Formula, Symmetry, System, Theory, Calculated minimum vertical band gap [eV]
Cd2Al2Se3Te2, #164, on the lattice of Mg2Al2Se3Te2, HSE06+D3, 1.815